Simulation summary

compound	space group	case	method	remark	result
bare β-Ga2O3(010)	-	ordered monolayer of C6H6O (R-OH → RO* + H*, R = phenyl, H* on a surface anion), 2.91 molecules per nm², 2 per cell	rev-vdW-DF2	this kind of calculation missed its lab check; such tilts were far too large	average cant angle of the tails, measured from the surface normal 53 °
rutile SnO2	P42/mnm	Ga on Sn's site next to Sb on Sn's site, charge +1, spin 1/2, about Cs symmetry, nucleus: Sn with 6 O at 2.07 Å, 4.66 Å from the atom with the most spin	PBEsol on HSE06 geometries	the isotropic part lacks core polarization	a_iso(¹¹⁹Sn) 32.4 MHz; ¹¹⁹Sn dipolar hyperfine coupling T (A∥ = a_iso + 2T) 0.48 MHz
surface-bound Al(C2H5)Cl on aluminum-terminated Ni2Al3(10-11)	-	-	RPBE//rev-vdW-DF2	the same calculation in rev-vdW-DF2 missed its lab check	formation energy relative to Al(s), CH4(g), HCl(g) and H2(g) -0.19 eV
reactant complex of the gas-phase reaction Hf(N(CH3)2)3Cp + HOSiH2OSiH2OH → Hf(OSiH2OSiH2OH)(N(CH3)2)2Cp + HN(CH3)2	-	singlet; path: direct proton transfer from the second OH; second reactant: a molecular model of a pair of neighbouring silanols; surface modeled: silica	ωB97X-D3(BJ)	-	ΔS(298 K, 1 bar) relative to separated reactants -251.6 J/(mol K); nitrogen–silicon interatomic distance for the additional bond joining the reactants 1.96 Å; N-Si MBO (additional reactant–reactant bond) 0.61; q_Hirshfeld (first reactant fragment) 0.14 e